compound	system	method	remark	result
InGaZnO4 (amorphous, quench rate = 3 K/ps)	Zn atom (neighbours O at 1.96, 2.00, 2.06 and 2.22 Å; H at 1.74 Å; nearest metal In at 2.86 Å; 1.74 Å from the defect) at an O vacancy with one H 2.4 Å away (charge -1; as H on metal; the missing O was bonded to 2 Ga and 1 Zn; the metals nearest to the vacant site are Zn at 1.4 Å, Ga at 1.4 Å, Ga at 2.0 Å, Zn at 3.4 Å and Zn at 3.7 Å)	LAK ΔSCF on r2SCAN geometries	not checked against measurements; a learned potential made the glass; it may ionize in a larger cell; metals trap two of the electrons, and in HSE06 such forms are almost never as stable as charge +1; without the cell's charged background, about 0.2 eV higher per unit of positive charge	Zn 2p core-level shift (CLS) from the mean Zn binding energy in the pristine film -0.43 eV
amorphous InZnO_x (In/Zn = 2/1)	Zn atom (with a share of the trapped electrons; neighbours O at 1.96, 1.98 and 2.07 Å; nearest metal In at 2.62 Å; 3.88 Å from the defect) at interstitial H (charge -1; as a hydroxyl; nearest metals Zn at 2.5 Å, In at 2.6 Å, In at 2.6 Å, Zn at 2.7 Å and In at 2.9 Å)	LAK ΔSCF on r2SCAN geometries	not checked against measurements; a learned potential made the glass; it may ionize in a larger cell; metals trap two of the electrons, and in HSE06 such forms are almost never as stable as charge +1; includes a lasting rearrangement of the glass; without the cell's charged background, about 0.2 eV higher per unit of positive charge	Zn 2p core-level shift (CLS) from the mean Zn binding energy in the pristine film -0.28 eV
amorphous In-Ga-Zn-O (In:Ga:Zn = 1:3:2)	metal with a share of the trapped electrons at an O vacancy (charge 0)	r2SCAN ΔSCF	not checked against measurements; a learned potential made the glass; some sites include a lasting rearrangement of the glass	mean Zn 2p core-level binding-energy shift over 7 Zn sites (relative to the Zn mean in the defect-free film) -0.01 eV; lowest Zn 2p chemical shift from the mean zinc binding energy in the defect-free film (7 sites where the atom is zinc) -0.31 eV; Zn 2p chemical shift with respect to the average Zn 2p binding energy in the defect-free film, highest of 7 sites where that atom is zinc 0.26 eV; 1σ spread of the Zn 2p core-level binding-energy shift over 7 sites where that atom is Zn 0.20 eV
amorphous GaZnO_x (Ga/Zn = 1/5)	Zn atom (with a share of the trapped electrons; neighbours O at 1.92, 1.97 and 2.11 Å; nearest metal Zn at 2.38 Å; 1.75 Å from the defect) at an O vacancy (charge 0; the missing O was bonded to 4 Zn; nearest metals Zn at 1.6 Å, Zn at 1.7 Å, Zn at 1.9 Å, Zn at 2.4 Å and Zn at 3.1 Å)	HSE06 ΔSCF on r2SCAN geometries	not checked against measurements; a learned potential made the glass	Zn 2p core-level shift (CLS) from the mean Zn binding energy in the pristine film -0.73 eV
amorphous GaZnO_x (Ga/Zn = 1/2)	Zn atom (with a share of the trapped electrons; neighbours O at 2.00, 2.18 and 2.30 Å; nearest metal Zn at 2.44 Å; 2.8 Å from the defect) at an O vacancy holding one H (charge -1; as H on metal; the missing O was bonded to 1 Ga and 3 Zn; nearest metals Ga at 1.8 Å, Zn at 2.1 Å, Zn at 2.2 Å, Zn at 2.8 Å and Zn at 3.2 Å)	HSE06 ΔSCF on r2SCAN geometries	not checked against measurements; a learned potential made the glass; metals trap two of the electrons, and in HSE06 such forms are almost never as stable as charge +1; without the cell's charged background, about 0.2 eV higher per unit of positive charge	Zn 2p core-level shift (CLS) from the mean Zn binding energy in the pristine film 0.28 eV
amorphous In-Ga-Zn-O (In:Ga:Zn = 5:1:6)	Zn atom (neighbours O at 1.97, 2.00 and 2.15 Å; H at 1.60 Å; nearest metal Zn at 2.77 Å; 1.6 Å from the defect) at interstitial H (charge -1; as H on metal; nearest metals Zn at 1.6 Å, Zn at 1.7 Å, In at 3.1 Å, In at 3.4 Å and Zn at 3.4 Å)	LAK ΔSCF on r2SCAN geometries	not checked against measurements; a learned potential made the glass; usually not the lowest form at this charge; includes a lasting rearrangement of the glass; without the cell's charged background, about 0.2 eV higher per unit of positive charge	Zn 2p core-level shift (CLS) from the mean Zn binding energy in the pristine film 0.75 eV
amorphous In-Ga-Zn oxide (In:Ga:Zn = 1:4:1)	Zn atom (neighbours O at 1.85, 1.97, 1.99 and 2.07 Å; nearest metal Ga at 2.79 Å), defect-free, quenched sample 7	HSE06 ΔSCF on r2SCAN geometries	not checked against measurements; a learned potential made the glass	Zn 2p core-level shift (CLS) from the mean Zn binding energy in the pristine film 0.21 eV
amorphous In-Ga-Zn-O (In:Ga:Zn = 1:1:2)	Zn atom (neighbours O at 1.94, 1.97 and 2.06 Å; H at 1.85 Å; nearest metal In at 2.97 Å; 1.85 Å from the defect) at an O vacancy holding one H (charge -1; as H on metal; the missing O was bonded to 2 In and 2 Zn; nearest metals Zn at 1.7 Å, Zn at 2.0 Å, In at 2.1 Å, In at 2.1 Å and In at 3.1 Å)	r2SCAN ΔSCF	not checked against measurements; a learned potential made the glass; it may ionize in a larger cell; metals trap two of the electrons, and in HSE06 such forms are almost never as stable as charge +1; without the cell's charged background, about 0.2 eV higher per unit of positive charge	Zn 2p core-level shift (CLS) from the mean Zn binding energy in the pristine film 0.59 eV